DFT results

rev-vdW-DF2 predicts that CH3CH2NHCH3 adsorbed on Ru(0001) has a shortest bond from adsorbate N to surface Ru of 2.25 Å, a C-C bond length within the adsorbate of 1.51 Å and a longest C-N bond length within the adsorbate of 1.49 Å.